Computed values

GGA-PBE run on zinc blende Si0.5Sn0.5 finished: calculated smallest direct gap = 0.674 eV
GGA-PBE run on WZrS4 (P2221) finished: density = 4.053 g/cm³, mean distance to the nearest neighbour = 2.317 Å
SevenNet-0 (machine-learned potential) run on ZrTi2 (P6/mmm) finished: lowest optical phonon at the zone centre (negative if imaginary) = -57.64 cm⁻¹
GGA-PBE run on GeSb2SeTe3, 2D sheet, uniaxially strained by +1% along a shortest lattice vector (remark: doubtful) finished: electron affinity = 4.76 eV
RPBE run on K2CoSe2 (Ibam), antiferromagnetic order between adjacent (001) planes finished: net moment = 0.00 μB/atom
PET-MAD-S 1.6 (machine-learned potential) run on Y3Sc4GaN8 (Pmmm), uniaxial [100] strain of -1% finished: energy relative to the unstrained cell = 1.235 meV/atom, uniaxial stress, positive in tension = -3.207 GPa
rev-vdW-DF2 run on Ge2Y2Te5 (P-3m1), uniaxial [1-100] strain of -1.5% finished: volume = 30.7 Å³/atom
SevenNet-0 (machine-learned potential) run on ordered Mg0.5Zn0.5O (Cm) finished: volume = 12.3 Å³/atom
GGA-PBEsol run on Sc2GaAlO6 (Cm) finished: volume = 10.7 Å³/atom
r²SCAN run on Ga3YN4 (Cm) finished: density = 5.657 g/cm³, mean distance to the nearest neighbour = 1.980 Å, lattice constant a = 12.18 Å, lattice constant b = 3.335 Å, lattice constant c = 5.794 Å, β of the conventional cell = 117.9 °
HSE run on WS2, sheet, -1.5% biaxial strain in its plane finished: calculated smallest direct gap = 2.818 eV
PBE+D3(BJ) run on Cd2Ti2P3Cl3 (C2/m) finished: volume = 20.4 Å³/atom